## aluminum fluoride (AlF₃), F PKA, α-AlF3 structure, bonded to 2 Al, 176-atom cell at 0 K, kicked along [0.7 0.3 -1 0.95], 28° from pointing at a bonded neighbour, on a line that passes 0.8 Å from the F atom 5.0 Å ahead, one trajectory after a recoil of 42.8 eV
r²SCAN molecular dynamics results
recoil atom displacement after 2.7 fs: 0.55 Å
recoil atom displacement after 4.35 fs: 0.86 Å
recoil atom displacement after 6.13 fs: 1.12 Å
recoil atom displacement after 9.05 fs: 1.44 Å
recoil atom displacement after 13.76 fs: 1.71 Å
recoil atom displacement after 20.8 fs: 2.00 Å

## Mo [Im-3m, cubic], ordered alloy with Cr substituting for 1 of 16 Mo atoms, neutral Mo15Cr cell of symmetry Pm-3m, in tension along [100], other stresses relaxed
r2SCAN results
remark: run without spin, though a magnetic state lies lower at the highest stress
transverse strain along [010] at 1% tensile strain: -0.2 %
transverse strain along [010] at 2.5% tensile strain: -0.6 %
transverse strain along [010] at 5% tensile strain: -1.2 %
transverse strain along [010] at 7.5% tensile strain: -1.8 %
transverse strain along [010] at 10% tensile strain: -2.4 %
transverse strain along [010] at 11.2% tensile strain: -2.9 %